First-principles data

chalcopyrite CuGaTe₂ in I4̄2d, No. 122, bismuth substitutional on gallium (BiGa), substitution level 1/8 / DD-RSH-CAM / calculated widest band gap in the vicinity of the Fermi level 0.998 eV / calculated electronic gap between occupied and empty levels 0.998 eV [measured: undoped CuGaTe2 (chalcopyrite, I-42d): band gap 1.23 eV]